Simulation summary

Crystal; Case; Functional; Remark; Result
polar orthorhombic (Pca21) ZrO2 with Si on 3.12% of the cation sites and Ti on 3.12% of the cation sites; stress-free, one quasi-random Zr30SiTiO64 cell, uniform polarization reversal with oxygen crossing the cation planes, through Pbcm; DFT (r2SCAN); "not checked against measurements; the polar phase is strongly distorted"; "energy barrier for polarization reversal 150.6 meV per formula unit; total energy change on polarization reversal with the dopant configuration frozen 10.9 meV per formula unit; Ps = ΔP/2 along the c axis 79.9 μC cm⁻²"
intermediate of the gas-phase ligand exchange Ru(Me-amd)2(CO)2 + AlCl3 → Ru(Me-amd)Cl(CO)2 + Al(Me-amd)Cl2; "singlet, with both the old and the new bonds; Me-amd: N,N'-dimethylacetamidinate"; r2SCAN-D4//ωB97X-D3(BJ); not checked against measurements; 298 K enthalpy referenced to the isolated reactants -178.8 kJ mol⁻¹
cation-anion co-doped ZrO₂ (Sc on 3.12% of metal sites, H on 1.56% of anion sites) in the antipolar orthorhombic Pbca phase; fully relaxed Zr₃₁ScO₆₃H supercell, one special quasi-random structure; r2SCAN+rVV10; -; "effective coordination number around Sc 7.0; average bond length of Sc 2.156 angstrom; effective coordination number around Zr 6.8; average bond length of Zr 2.148 angstrom; effective coordination number around O 3.5; average bond length of O 2.146 angstrom"
monoclinic ZrO₂ (P21/c) alloyed with Sn at 6.25% of the metal sites; lattice-matched to the polar phase's (001) plane under +2% biaxial strain, own minimum-energy orientation, cation disorder from a single Zr₃₀Sn₂O₆₄ SQS; HSE06 on r2SCAN+rVV10 geometries; not checked against measurements; calculated bandgap (counting any defect levels) 5.10 eV